Calculated properties

| compound | system | method | remark | La–Sb bond-stretching force constant k (3 closest Sb among the neighbours of La and of its original site) [eV/Å²] | longitudinal spring constant between lanthanum and its 4th nearest antimony atom among the neighbors of its relaxed and initial positions [eV/Å²] |
|---|---|---|---|---|---|
| Al1 Sb1 | substitutional La impurity at the Al site, charge-neutral defect, La relaxed from the lattice site to an interstitial-like position next to a vacancy | r²SCAN | rough, as an atom is too loosely held to be harmonic | 6.0 | 1.4 |